crystal	symmetry	case	theory	remark	largest atomic spin magnetic moment [μB]
KCrO2	P63/mmc	-	LDA	not the ground state	3.043
CaWO4	I41/amd	F substituting for O, 1 in 24	r²SCAN	doubtful: two programs disagree under PBEsol	0.307
Ti2VO5	C2/c	-	MS0	-	2.275
(1 1 0)-oriented cubic K₂NaCrH₆ surface	Fm3̄m, No. 225	t_film = 8.5 Å	r²SCAN	-	3.026
rhombohedral CdOsF₆	R3̄, No. 148	neutral vacancy on the F sublattice, calculated in a cell of 32 atoms	r²SCAN	doubtful: differences from other cells or methods may come from unequal k-meshes, smearings or other settings	1.781
(101̄0)-oriented trigonal Mg₂MnPd₃ surface	P3̄m1, No. 164	t_film = 3.8 Å	GGA-PBEsol	not the ground state; doubtful: the result may have an error that comes from the set-up or the analysis	4.093
BaDy2NiO5	Immm	-	r²SCAN	-	4.855
(1 0 0)-oriented tetragonal Cs₂MoOBr₅ surface	I4mm, No. 107	t_film = 11.2 Å	HISS	-	0.506
tetragonal La₃Cu₂BiO₈	P4mm, No. 99	-	LDA	-	0.000
rhombohedral ScVCr₂O₆	R3, No. 146	-	LDA	-	2.588
monoclinic Cs₆Cd₆SCl₁₁Br₆	C2/m, No. 12	-	revTPSS	-	0.495
double perovskite LiLa₂MoO₆	-	neutral vacancy on the Mo sublattice, calculated in a cell of 40 atoms	r²SCAN	doubtful: two programs disagree under PBEsol	0.530
(0 1 0)-oriented monoclinic BaAgCrTe₃ surface	P2₁/m, No. 11	t_film = 8.5 Å	HISS	-	3.552
triclinic S₄O₁₅I₂	P1, No. 1	I-site Se (site 1 of 2), 25% Se-doped	TASK	doubtful: differences from other cells or methods may come from unequal k-meshes, smearings or other settings	0.570
tetragonal EuFCl	P4/nmm, No. 129	-	OFR2	-	6.475
Sr2TeI2	P-3m1	Sb substituting for Te, 1 in 7	r2SCAN+D3(BJ)	doubtful	0.520